Compound; Theory; Remark; Log10 of the backward rate constant in s⁻¹ (300 °C, per site at unit coverages)
the reaction Al(CH3)3Cl* → Al(CH3)2Cl* + CH3* on Al-terminated Al3Ti(110); harmonic transition-state theory on r²SCAN+rVV10//rev-vdW-DF2; "the same calculation in rev-vdW-DF2 missed its lab check on barriers; an adsorbate has partly split"; 5.8